| Crystal | Symmetry | System | Theory | Result |
|---|---|---|---|---|
| strontium hexafluorosilicate | No. 166 | (112̄0) facet | r2SCAN+rVV10 | surface energy 0.5 J/m² |
| Mg₂N₃Sb | No. 12 | - | r2SCAN | magnetic moment 0.0 μB per atom |
| BeCdP₄Si₂ | No. 82 | - | r2SCAN | crystallographic density Dx 3.31 g/cm3; decomposition energy (negative if stable) 48 meV per atom; cohesive energy per atom 3.79 eV atom⁻¹ |
| Mg2Ga2Se2S3 | P1 | - | G₀W₀@r2SCAN (with r2SCAN's spin-orbit coupling added) | calculated smallest direct gap from G0W0 with spin-orbit coupling 3.88 eV; calculated offset of the smallest direct gap above the band gap in G0W0 with SOC 0.00 eV |
| yttrium tetraboride | No. 127 | (111) facet | r2SCAN | surface energy 2.1 J/m² |
| Ge₆TiW₂ | No. 21 | (100) facet | r2SCAN | surface energy 1.3 J/m² |
| BrCd₂Sb | No. 122 | - | r2SCAN | crystallographic density Dx 5.06 g/cm3; decomposition energy (negative if stable) 46 meV per atom; cohesive energy per atom 1.92 eV atom⁻¹ |
| U2NiGe2 | C2/m | - | r2SCAN, from the optical spectrum | plasma frequency ωp of the free electrons 1.19 eV |